We ran r²SCAN+rVV10 on zinc blende GaN co-doped with 25% Sr and 25% Sn on the cation sites (fully relaxed Ga24Sr12Sn12N48 supercell, one special quasi-random structure) and found that its effective coordination number of Ga is 3.7, its mean bond length of Ga is 1.966 Å, its effective coordination number of Sn is 3.9, its mean bond length of Sn is 2.081 Å, its effective coordination number of Sr is 4.0 and its mean bond length of Sr is 2.429 Å.
When Ru_Nb in B-niobium pentoxide is calculated with r²SCAN with HSE06 band edges (remark: less sure for a partly filled d or f shell; a charge may not be stable; the host's gap is unsure), the transition level above valence band (+3/+2) is 0.97 eV, the transition level below conduction band (+3/+2) is 3.09 eV, the transition level above valence band (+2/+1) is 1.18 eV and the transition level below conduction band (+2/+1) is 2.88 eV.